TaPtS2Se2 in Cm, sheet, 3 layers
functional: rVV10
cleavage energy: 0.50 J/m2

Ta2NbCo9 in R-3m, (0001) surface, 18.5 Å film
functional: hybrid DFT (HSE06)
net magnetic moment: 0.66 μB/atom